Simulation summary

Formula	Symmetry	System	Theory	Remark	Isotropic hyperfine interaction with the ²⁹Si nucleus [MHz]	A_dip(²⁹Si) (A∥ = A_iso + 2A_dip) [MHz]
diamond cubic Si	Fd-3m	(Au_Si–Sb_Si) defect complex, charge +1, spin 1/2, about Cs symmetry, nucleus: Si with 4 Si at 2.35 to 2.37 Å, 7.81 Å from the atom with the most spin, mean of 2 alike	PBEsol on HSE06 geometries	the ground state is unsure; the isotropic part lacks core polarization	-9.92	-2.16
low quartz (O2Si)	-	(As_Si–Sn_Si) defect complex, charge 0, spin 1/2, about C1 symmetry, nucleus: Si with 4 O at 1.61 to 1.62 Å, 3.15 Å from the atom with the most spin	hybrid DFT (HSE06)	this charge is never the stable one; the isotropic part lacks core polarization	-20.2	-3.05
zinc-blende SiGe	F-43m	Ni on Si's site, an ordered alloy, charge -2, spin 1, about C3v symmetry, nucleus: Si with 4 Ge at 2.40 Å, 7.84 Å from the atom with the most spin, mean of 6 alike	PBEsol on HSE06 geometries	not a gapped ground state in this method; the isotropic part lacks core polarization	-4.08	-0.93
tetragonal HfO4Si	I4_1/amd	(La_Hf–Va_O) defect complex, charge +2, spin 1/2, about C1 symmetry, nucleus: Si with 4 O at 1.60 to 1.65 Å, 1.65 Å from the atom with the most spin	hybrid DFT (HSE06)	the defect's images may have set the spin's place; the isotropic part lacks core polarization	25.8	-0.89
Si2N2O	Cmc21	Cr on Si's site, charge 0, spin 1, about C1 symmetry, nucleus: Si with 1 O at 1.62 Å and 3 N at 1.71 to 1.73 Å, 2.98 Å from the atom with the most spin, mean of 3 alike	hybrid DFT (HSE06)	the isotropic part lacks core polarization	-9.89	-0.99
4H-CSi	-	antisite Si on the C sublattice neighboring a vanadium-for-Si substitution, 4H polytype, charge 0, spin 1/2, on the quasi-cubic site of C and the quasi-cubic site of Si, about C1 symmetry, nucleus: Si with 4 C at 1.86 to 1.94 Å, 2.67 Å from the atom with the most spin	hybrid DFT (HSE06)	the isotropic part lacks core polarization	-20.9	-0.89
wurtzite AlN	P63mc	Si on Al's site next to Ti on Al's site, charge -1, spin 3/2, about C1 symmetry, nucleus: Si with 4 N at 1.68 to 1.79 Å, part of the defect, 3.21 Å from the atom with the most spin	DD-PBE0 on HSE06 geometries	the isotropic part lacks core polarization	-31.0	-0.79
beta-N4Si3	P6_3/m	Bi_Si center, charge -2, spin 1/2, about Cs symmetry, nucleus: Si with 4 N at 1.67 to 1.78 Å, 3.46 Å from the atom with the most spin, mean of 2 alike	r2SCAN on HSE06 geometries	the isotropic part lacks core polarization	1.17	-1.25